First-principles data

formula; theory; remark; result
Sc2C (0001) deposited on MgO (100); r2SCAN+rVV10; this method failed a lab check: work of separation; work of separation 0.684 J/m^2
CrB4 (100)/AlN (10-10); r2SCAN+rVV10 with HSE06 band edges; this method failed a lab check: a barrier's change between two metals on one substrate; "barrier height ΦBn 2.90 eV; barrier height ΦBp 2.74 eV"